First-principles data

Cd<sub>5</sub>OSe<sub>4</sub> (space group I-4m2) was studied in DFT-LDA, where its ΔE<sub>f</sub> equals -0.6 eV/atom.

Within HSE06 hybrid DFT, LaLuFe<sub>2</sub>O<sub>6</sub> (space group R32) (remark: doubtful: it includes the strain energy of another functional's geometry) is found to have a ΔE<sub>f</sub> of -2.6 eV/atom.

SrSiAs2 (space group I-42d) was studied in HSE06 hybrid DFT, where its ΔE<sub>f</sub> equals -0.7 eV/atom.

Within r2SCAN meta-GGA, Nb<sub>2</sub>VN<sub>3</sub> (space group Amm2) is found to have a ΔE<sub>f</sub> of -1.3 eV/atom.

LiHfPtAl (space group F-43m) was studied in PET-OMAD-S (machine-learned potential), where its ΔE<sub>f</sub> equals -0.9 eV/atom.

Mg<sub>2</sub>PtPd (space group Cmmm) was studied in PET-MAD-S 1.6 (machine-learned potential), where its ΔE<sub>f</sub> equals -0.8 eV/atom.

Within r2SCAN meta-GGA, Pt<sub>2</sub>GaSi (space group P4/mmm) is found to have a ΔE<sub>f</sub> of -0.4 eV/atom.

Sr<sub>2</sub>ScNbO<sub>6</sub> (space group Fm-3m) was studied in DFT (PBEsol), where its ΔE<sub>f</sub> equals -3.2 eV/atom.

Within DFT (PBEsol), Ga7As4Sb3 (space group R3m) is found to have a ΔE<sub>f</sub> of -0.2 eV/atom.

Within optB86b-vdW, Hg<sub>2</sub>Ga<sub>2</sub>Se<sub>3</sub>Te (space group R3m) (remark: doubtful: it includes the strain energy of another functional's geometry) is found to have a ΔE<sub>f</sub> of -0.1 eV/atom.

Within DFT (PBEsol), Cd<sub>3</sub>STe<sub>2</sub> (space group C2) (remark: doubtful: it relaxed to a cell whose proportions differ from the given one's by over 8%) is found to have a ΔE<sub>f</sub> of -0.4 eV/atom.

Within DFT-LDA, Lu<sub>2</sub>Cl<sub>3</sub>I<sub>3</sub> (space group P-6) (remark: doubtful: it includes the strain energy of another functional's geometry) is found to have a ΔE<sub>f</sub> of -2.0 eV/atom.

Within r2SCAN meta-GGA, Al<sub>6</sub>P<sub>2</sub>As<sub>3</sub>Sb (space group Pmm2) is found to have a ΔE<sub>f</sub> of -0.6 eV/atom.

Within r2SCAN+D3(BJ)-ATM, SnSi<sub>5</sub>N<sub>8</sub> (space group Pm) (remark: doubtful: it includes the strain energy of another functional's geometry) is found to have a ΔE<sub>f</sub> of -1.0 eV/atom.

W<sub>4</sub>S<sub>7</sub>Se (space group Cm) was studied in rVV10, where its ΔE<sub>f</sub> equals -0.8 eV/atom.

Within r2SCAN meta-GGA, Rh<sub>3</sub>Co (space group Pm-3m) is found to have a ΔE<sub>f</sub> of 0.0 eV/atom.

Within SevenNet-l3i5 (machine-learned potential), Cd2OS (space group Cm) is found to have a ΔE<sub>f</sub> of -0.8 eV/atom.

scandium sesquitelluride (space group R-3c) was studied in OFR2, where its ΔE<sub>f</sub> equals -1.3 eV/atom.

Cu<sub>2</sub>InAlSe<sub>4</sub> (space group I-4) was studied in HSE06 hybrid DFT, where its ΔE<sub>f</sub> equals -0.7 eV/atom.

V3CrB2 (space group Fmm2) was studied in HSE06 hybrid DFT, where its ΔE<sub>f</sub> equals -0.4 eV/atom.

Within r2SCAN meta-GGA, MgYAuGa (space group F-43m) is found to have a ΔE<sub>f</sub> of -0.7 eV/atom.

Within PET-MAD-S 1.6 (machine-learned potential), MgAgInSn (space group P3m1) is found to have a ΔE<sub>f</sub> of 0.0 eV/atom.

In<sub>4</sub>AlAs<sub>5</sub> (space group Imm2) was studied in DFT (PBEsol), where its ΔE<sub>f</sub> equals -0.2 eV/atom.

Within r2SCAN meta-GGA, Li<sub>7</sub>O<sub>2</sub>Cl<sub>3</sub> (space group I4/mmm) is found to have a ΔE<sub>f</sub> of -2.0 eV/atom.

AgAl<sub>4</sub>Si (space group R-3m) was studied in SCAN (remark: doubtful: it includes the strain energy of another functional's geometry), where its ΔE<sub>f</sub> equals 0.0 eV/atom.

CdYAl (space group P6<sub>3</sub>/mmc) was studied in MACE-MPA-0 (machine-learned potential), where its ΔE<sub>f</sub> equals -0.4 eV/atom.

Sr<sub>3</sub>OSe<sub>2</sub> (space group P-3m1) was studied in SevenNet-l3i5 (machine-learned potential), where its ΔE<sub>f</sub> equals -2.1 eV/atom.

Hg<sub>8</sub>S<sub>3</sub>SeTe<sub>4</sub> (space group P3m1) was studied in r2SCAN meta-GGA, where its ΔE<sub>f</sub> equals -0.2 eV/atom.

CGe<sub>2</sub>Si<sub>2</sub> (space group Imm2) was studied in HSE06 hybrid DFT, where its ΔE<sub>f</sub> equals 0.4 eV/atom.

Within DFT (PBEsol), InGa<sub>2</sub>As<sub>3</sub> (space group C222) is found to have a ΔE<sub>f</sub> of -0.3 eV/atom.

Within DFT-LDA, copper chromium diselenide (space group R3m) (remark: doubtful: it includes the strain energy of another functional's geometry) is found to have a ΔE<sub>f</sub> of -0.2 eV/atom.

Sc<sub>3</sub>In<sub>3</sub>YN<sub>7</sub> (space group R3m) was studied in HSE06 hybrid DFT (remark: doubtful: it includes the strain energy of another functional's geometry), where its ΔE<sub>f</sub> equals -1.0 eV/atom.